Calculated properties

hydroxylated rutile SnO2(110), with 4.7 terminal OH and 4.7 bridging OH per nm², reaction O-H* + O-Sn(NMe2)3* → (O)2Sn(NMe2)2* + HNMe2 (later ligand exchange; following O-H* + Sn(NMe2)4 → O-Sn(NMe2)3* + HNMe2; the grafted Sn is bonded to one O and one OH of the surface), 1.29 nm² cell by r2SCAN+rVV10 (remark: sensitive to the slab's thickness) => Bader charge of the reacting Sn atom at the transition state 2.29 e, Bader charge of the reacting N atom at the transition state -1.20 e